| Crystal | Space group | Case | Method | Remark | Surface energy γ [J/m2] |
|---|---|---|---|---|---|
| A-type Lu2O3 | P-3m1 | (0001) surface, 11.4 Å film | r2SCAN | doubtful: it includes the strain energy of another functional's geometry | 0.9 |
| In2NAs(100) slab | Pmn21 | 7.8 Å thick film | PBE+D3(BJ) | doubtful: it includes the strain energy of another functional's geometry | 0.6 |
| wurtzite AlAs(11-20) slab | P63mc | 4.0 Å thick film | PET-MAD-S 1.6 (machine-learned potential) | - | 0.7 |
| L10 NiFe(110) slab | - | 3.5 Å thick film | PBEsol | - | 2.7 |